Calculated properties

| Formula | System | Method | Remark | Minimum interfacial Si-Ta distance [Å] | Minimum interfacial Ti-Ta distance [Å] |
|---|---|---|---|---|---|
| the coincidence interface of C54 TiSi2(001) with bcc Ta(110) | matched at 6:15 surface cells, rotated by 10.7°, Ta strained by 1.6% and 0.2%, with a the shortest axis and c the longest | r2SCAN meta-GGA | an idealized interface | 2.52 | 2.63 |